Computed values

| formula | symmetry | system | method | result |
|---|---|---|---|---|
| AlH3 | R-3c | - | DFT-PBEsol | harmonic mean of the directional hole effective masses 0.989 m0 |
| BaCuOS | Pmmm | -0.75% uniaxial strain along [001] | DFT-r2SCAN | DOS within ~0.2 eV of EF 0.352 states/eV per atom; mean Fermi velocity ⟨vF⟩ 4.797 10⁵ m/s |